Computed values

| Crystal | System | Theory | Remark | Normal component of the electric field within the film (negative if directed against the polarisation) [MV/cm] |
|---|---|---|---|---|
| short-circuited Ru(0001)/Hf0.5Zr0.5O2(111)/Ru(0001) capacitor with a polar Pca2_1 film | cation-ordered monodomain film of 6 cation layers, hcp Ru strained to the film lattice, sharp interfaces, P relative to cubic fluorite, top interface with 1/2 excess F per terminal cation, P toward the bottom electrode | LDA on r2SCAN+rVV10 geometries | not checked against measurements | 1.7 |